DFT results

| Formula | System | Functional | Remark | Common logarithm of an upper bound to k in s⁻¹ at 300 °C, N2 bath gas at 100 Pa |
|---|---|---|---|---|
| gas-phase reaction AlH(CH3)F → Al(CH3)F + H | - | a collision-limit estimate on CCSD(T)//PBE0-D3(BJ) with Lindemann falloff | not checked against measurements | -16.1 |
| gas-phase reaction Al(MeCp)I2 → AlI2 + MeCp | - | a collision-limit estimate on r²SCAN-D4//PBE0-D3(BJ) with Lindemann falloff | not checked against measurements | -7.0 |
| the gas-phase reaction IrH(CO)4 → IrH(CO)3 + CO | - | a collision-limit estimate on r²SCAN-D4//PBE0-D3(BJ) with Lindemann falloff | not checked against measurements | 4.2 |
| gas-phase reaction Al(CH3CH(CH2)CH3)2(N(CH3)2) → Al(CH3CH(CH2)CH3)(N(CH3)2) + CH3CH(CH2)CH3 | - | a collision-limit estimate on CCSD(T)//PBE0-D3(BJ) with Lindemann falloff | not checked against measurements | -9.7 |
| the gas-phase reaction Al(CH3CH(CH2)CH3)2(EtCp) → Al(CH3CH(CH2)CH3)(EtCp) + CH3CH(CH2)CH3 | - | a collision-limit estimate on PBE0-D3(BJ) with Lindemann falloff | not checked against measurements | -6.1 |
| gas-phase reaction AlH2(MeCp) → AlH + cyclo[C(CH3)CHCH2CHCH] | - | transition-state theory on r²SCAN-D4//PBE0-D3(BJ) with Lindemann falloff | the same calculation in ωB97M-V missed its lab check on main-group rates; the saddle lies below the separated products; a bond opens before this saddle, over an unknown barrier | -5.1 |
| gas-phase reaction AlH2(EtCp) → AlH(EtCp) + H | - | a collision-limit estimate on ωB97M(2)//PBE0-D3(BJ) with Lindemann falloff | not checked against measurements | -14.1 |
| the gas-phase reaction cyclo[C(O)CH2CHCHCHCHCHCH] → cyclo[C(O)CHCHCHCHCHCHCH] + H | - | a collision-limit estimate on ωB97M(2)//PBE0-D3(BJ) with Lindemann falloff | not checked against measurements; a species has a lower, rearranged form | -17.3 |
| gas-phase reaction Ru(CH3)Cp(CO)2 → Ru(CH3)Cp(CO) + CO | - | a collision-limit estimate on CCSD(T)//PBE0-D3(BJ) with Lindemann falloff | not checked against measurements | -0.1 |
| gas-phase reaction Al(EtCp)(CH3)2 → Al(CH3)3 + cyclo[C(CH2)CHCHCHCH] | - | transition-state theory on r²SCAN-D4//PBE0-D3(BJ) with Lindemann falloff | the same calculation in ωB97M-V missed its lab check on main-group rates; a bond opens before this saddle, over an unknown barrier | -2.6 |
| gas-phase reaction Al(dmap)Cl2 → Al(CH3NCH2CH(CH3)O)Cl2 + CH3 | dmap: 1-dimethylamino-2-propoxide | a collision-limit estimate on ωB97M-V//PBE0-D3(BJ) with Lindemann falloff | not checked against measurements | -10.6 |
| gas-phase reaction Ru(C6H6)(chd) → Ru(chd) + C6H6 | chd: 1,3-cyclohexadiene | a collision-limit estimate on r²SCAN-D4//PBE0-D3(BJ) with Lindemann falloff | not checked against measurements | -9.1 |
| gas-phase reaction CH2CCCCH2 → CH2CCCCH + H | - | a collision-limit estimate on ωB97M(2)//PBE0-D3(BJ) with Lindemann falloff | not checked against measurements | -13.1 |
| gas-phase reaction EtCpH → cyclo[C(CH2)CH2CHCHCH] + CH3 | EtCpH: 1-ethylcyclopentadiene | a collision-limit estimate on ωB97M(2)//PBE0-D3(BJ) with Lindemann falloff | not checked against measurements | -8.4 |
| gas-phase reaction TiCpCl3 → TiCpCl2 + Cl | - | a collision-limit estimate on r²SCAN-D4//PBE0-D3(BJ) with Lindemann falloff | not checked against measurements | -17.4 |
| gas-phase reaction RuOF → RuO + F | - | a collision-limit estimate on ωB97M(2)//PBE0-D3(BJ) with Lindemann falloff | not checked against measurements; a ground state's spin is unsure; spin-orbit coupling is treated only roughly; the products need a change of spin | -34.6 |